Calculated properties

SnGe2SiO8 [Imm2], at 4 GPa; PBE; conduction-band effective mass: 0.26 m0
SbSeI [Pnma, no. 62], +1% uniaxial strain along [100], other dimensions held; PBE+D3(BJ); conduction-band effective mass: 0.26 m0
NbLaO4 [P-4m2, no. 115], on the lattice of YNbO4; r2SCAN; conduction-band effective mass: 0.76 m0
rhombohedral In2O3, -1.5% biaxial strain in the (0001) plane; PBE; conduction-band effective mass: 0.16 m0; vs experiment: unstrained In2O3 (Ia-3): electron mass = 0.3 m_e (density-of-states)
YNbO4 [P-4m2]; revPBE (remark: doubtful); conduction-band effective mass: 0.65 m0
GeSiN2O [P21]; PBE+U; conduction-band effective mass: 0.51 m0
ZnMg5O6 [P31m, no. 157], +3% biaxial strain in the (10-10) plane; GLLB-SC; conduction-band effective mass: 0.42 m0
InGaPAs [P-4m2], +0.75% biaxial strain in the (001) plane; LAK; conduction-band effective mass: 0.07 m0
NiKPS4 [P4_2/mnm, no. 136], +3% biaxial strain in the (001) plane; PBEsol; conduction-band effective mass: 1.29 m0
ZrTi3O8 [Pmm2, no. 25], on the lattice of Hf3ZrO8; PBE (remark: doubtful); conduction-band effective mass: 0.91 m0
TiSiO4 [R-3m, no. 166], at 8 GPa; PBE; conduction-band effective mass: 1.23 m0
Al3ScO6 [Pm, no. 6], on the lattice of GaAl3O6; mBJ; conduction-band effective mass: 2.38 m0
Zn2SSe [P3m1, no. 156], +0.5% biaxial strain in the (0001) plane; r2SCAN; conduction-band effective mass: 0.17 m0
MgCdSTe [R3m, no. 160]; TPSS; conduction-band effective mass: 0.16 m0
GaTe, sheet, +2% uniaxial strain in its plane, at right angles to a shortest lattice vector; PBEsol+D3; conduction-band effective mass: 0.25 m0
Au2MgSiS4 [Pmn2_1, no. 31]; r2SCAN+D4 (remark: doubtful); conduction-band effective mass: 0.59 m0